Simulation summary

| formula | system | method | remark | result |
|---|---|---|---|---|
| a-SiO2 with an OH site density of 4.1 sites/nm² | reaction Ru(C6H6)(chd) → Ru(C6H6)* + chd (Ru(C6H6)(chd) = (benzene)(1,3-cyclohexadiene)ruthenium) at a full inhibitor layer of acetic acid (bound by AcOH + OH* → C2H3O2* + H2O; 3.4 per nm²), less one molecule per cell,, 1.45 nm² cell, gas at 10 Pa | transition-state theory on HSE06-D3(BJ)//r2SCAN+rVV10 | not checked against measurements; from a constrained structure, not a true saddle; one patch of a glass that a learned potential made; the constraint may raise the top; the slab has a lower form; the true top may be higher; with estimated vibrations | base-10 logarithm of the per-site net rate in s⁻¹ at 150 °C, assuming no competing reactions -30.0; base-10 logarithm of the per-site net rate in s⁻¹ at 250 °C, assuming no competing reactions -24.5; base-10 logarithm of the per-site net rate in s⁻¹ at 350 °C, assuming no competing reactions -20.8 |
| clean W(110) | reaction [C5H7O2]* + HfCp(NMe2)3 → NMe2* + [C5H7O2]Hf(C5H5)(NMe2)2* (HfCp(NMe2)3 = (cyclopentadienyl)tris(dimethylamido)hafnium) at a full inhibitor layer of acetylacetone (enol) (bound by Hacac → C5H7O2* + ½ H2; 2.7 per nm²), 1.48 nm² cell, gas at 10 Pa | transition-state theory on rev-vdW-DF2//r2SCAN+rVV10 | not checked against measurements; from a constrained structure, not a true saddle; the final products' energy is unknown; with estimated vibrations | base-10 logarithm of the per-site net rate in s⁻¹ at 150 °C, assuming no competing reactions -54.8; base-10 logarithm of the per-site net rate in s⁻¹ at 250 °C, assuming no competing reactions -45.7; base-10 logarithm of the per-site net rate in s⁻¹ at 350 °C, assuming no competing reactions -39.5 |
| amorphous Si3N4 with surface densities of 4.3 NH2 and 4.3 NH per nm² | reaction Ru(dmbd)(CO)3 → RuC9H10O3(NH2)* (in which the surface's Si-N bond parts, with what it took from the surface in brackets; Ru(dmbd)(CO)3 = tricarbonyl(2,3-dimethylbutadiene)ruthenium) at a full inhibitor layer of butanal (bound by butanal → C4H8O*; 0.9 per nm²), 1.16 nm² cell, gas at 10 Pa | transition-state theory on r2SCAN+rVV10 | not checked against measurements; its edge-sharing tetrahedra may be unusually reactive; one patch of a glass that a learned potential made; the product can fall back, so it assumes a further step that takes 1 s; the slab has a lower form; with estimated vibrations | base-10 logarithm of the per-site net rate in s⁻¹ at 150 °C, assuming no competing reactions -17.6; base-10 logarithm of the per-site net rate in s⁻¹ at 250 °C, assuming no competing reactions -17.4; base-10 logarithm of the per-site net rate in s⁻¹ at 350 °C, assuming no competing reactions -17.2 |
| amorphous Al2O3 with 7.2 OH per nm² | reaction O-H* + SiMe2(nOct)(NMe2) → O-SiMe2(nOct)* + HNMe2 (SiMe2(nOct)(NMe2) = (dimethylamino)dimethyl(octyl)silane), 2.22 nm² cell, gas at 10 Pa | transition-state theory on optB88-vdW//r2SCAN+rVV10 | r2SCAN+rVV10 missed its lab check on sticking probabilities; a lower path may exist; crowded by its periodic images; one patch of a glass that a learned potential made; the slab has a lower form | base-10 logarithm of the per-site net rate in s⁻¹ at 150 °C, assuming no competing reactions -1.5; base-10 logarithm of the per-site net rate in s⁻¹ at 250 °C, assuming no competing reactions 0.6; base-10 logarithm of the per-site net rate in s⁻¹ at 350 °C, assuming no competing reactions -0.4; base-10 logarithm of the per-site net rate in s⁻¹ at 450 °C, assuming no competing reactions -1.1 |
| clean Ru(0001) | reaction HfCp(NMe2)3 → C11H22HfN3* + H* (by C-H scission; HfCp(NMe2)3 = (cyclopentadienyl)tris(dimethylamido)hafnium) at a full inhibitor layer of butanethiol (bound by BuSH → C4H9S* + ½ H2; 5.7 per nm²), less one molecule per cell,, 1.57 nm² cell, gas at 10 Pa | transition-state theory on r2SCAN+rVV10 | not checked against measurements; a higher saddle may lie on the way; a product has no bond to the surface, and might desorb; an unconfirmed saddle; assumes that the H is carried off; with estimated vibrations | base-10 logarithm of the per-site net rate in s⁻¹ at 150 °C, assuming no competing reactions -26.3; base-10 logarithm of the per-site net rate in s⁻¹ at 250 °C, assuming no competing reactions -22.6; base-10 logarithm of the per-site net rate in s⁻¹ at 350 °C, assuming no competing reactions -20.1 |
| a-HfO2 with an OH site density of 6.7 sites/nm² | reaction O-[C3H9Si]* + HfI4 → O-HfI3* + [C3H9Si]I at a full inhibitor layer of (dimethylamino)trimethylsilane (bound by SiMe3(NMe2) + H* → SiC3H9* + C2H7N; 2.5 per nm²), less one molecule per cell,, 1.19 nm² cell, gas at 10 Pa | transition-state theory on HSE06-D3(BJ)//r2SCAN+rVV10 | not checked against measurements; one patch of a glass that a learned potential made; with estimated vibrations | base-10 logarithm of the per-site net rate in s⁻¹ at 150 °C, assuming no competing reactions -5.7; base-10 logarithm of the per-site net rate in s⁻¹ at 250 °C, assuming no competing reactions -2.1; base-10 logarithm of the per-site net rate in s⁻¹ at 350 °C, assuming no competing reactions 0.1 |